First-principles data

formula; case; functional; remark; result
amorphous indium-gallium oxide (1:2 In:Ga); "O atom (bonded to 1 In and 2 Ga; 3.68 Å from the defect) at interstitial H (charge -1; as H on metal; nearest metals Ga at 1.8 Å, In at 2.0 Å, In at 2.7 Å, Ga at 3.2 Å and In at 3.4 Å)"; r²SCAN; "not checked against measurements; a learned potential made the glass; usually not the lowest form at this charge; without the cell's charged background, about 0.2 eV higher per unit of positive charge; with the core hole its sign may differ"; "initial-state ΔBE(O 1s) vs. the O mean in the defect-free film 0.10 eV; initial-state O 1s core-level binding energy shift relative to the same atom in the defect-free structure -0.04 eV"
Ni at the Σ7 (321) symmetric tilt boundary with a [-111] tilt axis in fcc rhodium; substitutional at Rh site, 1.23 solute atoms/nm²; r2SCAN + Landauer transport; "this method missed its lab check on pure metals' clean boundaries; what a magnetic solute adds depends strongly on the functional; the functionals differ on the solute's moment; may not be converged"; "segregation-induced change in GB specific resistance -0.010 fΩ m²; area-normalized resistance 0.494 fΩ m²; average probability of electron reflection 53.3 %; areal Landauer conductance 1.079 ×10¹⁵ S/m²"